Computed values

We ran ωB97X-D3(BJ) on the entrance-channel complex of the gas-phase RhF6 + SiCl4 → RhClF5 + SiCl3F exchange reaction (quartet) and found that its entropy minus the summed entropies of the isolated reactants, all at 1 bar and 298 K is -144.5 J/(mol K), its internuclear distance R(F–Si) of the additional bond between the two reactant fragments is 1.91 Å, its Mayer bond order of the additional F–Si bond between the two reactants is 0.54, its Hirshfeld partial charge summed over the first reactant's atoms is -0.08 e and its net spin population on the first reactant fragment is 1.99.
We ran RPBE on the C40 VSi2(0001)–TiN(111)–C40 VSi2(0001) junction with the rock-salt TiN layer 7 atomic planes thick and terminated by N (listed from the bottom up, matched at 3:7:3 surface cells, strained by up to 0.6%, each crystal's close-packed rows turned from the last one's by 18° then 18°) (remark: the same calculation in r2SCAN missed its lab check; an idealized interface; a lower structure may exist) and found that its work of adhesion between the lower VSi2 and the TiN is 1.98 J m-2.
We ran BEEF-vdW on rescaled rev-vdW-DF2 geometries on one H atom filling a monovacancy 4.6 Å beneath the Pt(111) surface (H sits at the side of the vacancy, whose formation is included) (remark: the same calculation in rev-vdW-DF2 missed its lab check on pure metals) and found that its substitution energy of H for Pt, H from gaseous ½ H2, Pt returned to solid Pt is 0.77 eV.
We ran r²SCAN on r²SCAN+rVV10 geometries on the reaction Si-O + H2 → Si-H + H-O of one molecule with one Si-O bond in amorphous Si4O5N2 (lowest found in a search over such bonds) (remark: barely checked against measurements; a learned potential made the glass; probably about 0.2 eV too low, to judge by coupled cluster on molecules) and found that its E_TS (vs. free gas + empty glass) is 1.45 eV.